At the HSEsol level, Y4RuIr (C2/c, monoclinic) shows a density of states within about 0.4 eV of the Fermi level of 0.618 states/eV per atom.
At the DFT-PBEsol level, a tantalum atom occupying a hafnium lattice site (Ta_Hf) in Hf4SiP (P4/mcc, tetragonal) (1 of 16 replaced) shows a density of states within about 0.4 eV of the Fermi level of 0.422 states/eV per atom.